## InSbCl6 (P312)
BEEF-vdW results
wavenumber of the lowest-lying optical phonon at the Brillouin zone centre (negative if imaginary): 41.32 1/cm

## ZnHfN2 (P3m1), at 20 GPa
QSGW results
calculated E_gap: 3.7 eV